Crystal; Case; Functional; Remark; O 1s binding energy (referenced to the vacuum level of the adsorbate-free surface, calibrated to one measured line) [eV]; EB(O 1s) − EB(substrate O 1s) [eV]
low-cristobalite SiO2 (101) facet terminated by single silanols at 4.9/nm²; "surface O atom (bonded to Si, and to Hf of the adsorbate; 0.3 Å below the adsorbate-free surface's top heavy atom) beside the adsorbed product of the step O-HfI3* + NH3 → O-HfI2(NH2)* + HI (earlier: HfI4 binds at O-H and loses I as HI), coverage 0.61 per nm²"; HSE06 ΔSCF on r²SCAN+rVV10 geometries; "its lab check passed, but had no case like this; the product may have lower forms"; 537.07; -0.88